MgTa2O6 (P42/mnm), neutral Ta vacancy, Ta-rich | DFT (r2SCAN) | defect formation energy 16.05 eV
andalusite (Al$_{2}$SiO$_{5}$), $\mathrm{Vac_{Al}}$ (q = 0) center, 4e (0, 0, 0.24), Al-rich environment | DFT (r2SCAN) | defect formation energy 12.95 eV
Pd$_{5}$B$_{2}$ (#15), $\mathrm{Vac_{B}}$ (q = 0) center, B-rich conditions | DFT (r2SCAN) | defect formation energy 0.84 eV
Al$_{4}$C$_{2}$SeS (#82), $\mathrm{Vac_{C}}$ (q = 0) center, 2a position, fractional coordinates 0, 0, 0, carbon-rich environment | DFT (r2SCAN) | defect formation energy 2.77 eV
Na3VO3S (R3c), neutral Na vacancy, Na-rich | DFT (r2SCAN) | defect formation energy 4.39 eV
Ba4In2Te2S5 (P4/mbm), neutral S vacancy, site 8k at 0.34 0.84 0.2, S-rich | r2SCAN+rVV10 | defect formation energy 2.59 eV
N2H9InP2O8 (Fdd2), neutral H vacancy, site 8a at 0 0 0.72, H-rich | DFT (r2SCAN) | defect formation energy 2.69 eV
Nb$_{2}$(PO$_{4}$)$_{3}$ (#15), $\mathrm{Vac_{P}}$ (q = 0) center, 8f position, fractional coordinates 0.14, 0.11, 0.74, phosphorus-rich environment | DFT (r2SCAN) | defect formation energy 1.80 eV
LuNb$_{6}$Cl$_{18}$ (#148), $\mathrm{Vac_{Nb}}$ (q = 0) center, Nb-rich conditions | r2SCAN+rVV10 | defect formation energy 4.64 eV
MgZn$_{7}$O$_{8}$ (#156), $\mathrm{Vac_{Zn}}$ (q = 0) center, Wyckoff 1b, x = 1/3, y = 2/3, z = 0.5, under zinc-rich conditions | DFT (r2SCAN) | defect formation energy 6.22 eV
WC-type MoN, $\mathrm{Vac_{N}}$ (q = 0) center, N-rich conditions | DFT (r2SCAN) | defect formation energy 0.19 eV
FeAl$_{6}$ (#63), $\mathrm{Vac_{Fe}}$ (q = 0) center, Fe-rich conditions | DFT (r2SCAN) | defect formation energy 2.31 eV
YNi$_{2}$B$_{2}$C (#139), $\mathrm{Vac_{C}}$ (q = 0) center, C-rich conditions | DFT (r2SCAN) | defect formation energy 0.70 eV
Pr$_{3}$CBr$_{5}$ (#2), $\mathrm{Vac_{C}}$ (q = 0) center, C-rich conditions | r2SCAN+rVV10 | defect formation energy 1.99 eV
Mg$_{2}$P$_{2}$Se$_{6}$ (#148), $\mathrm{Vac_{Mg}}$ (q = 0) center, Mg-rich conditions | r2SCAN+rVV10 | defect formation energy 5.06 eV
Ba$_{21}$Al$_{40}$ (#157), $\mathrm{Vac_{Ba}}$ (q = 0) center, Ba-rich growth conditions, 3c site at fractional coordinates (0.33, 0, 0.32) | DFT (r2SCAN) | defect formation energy 1.71 eV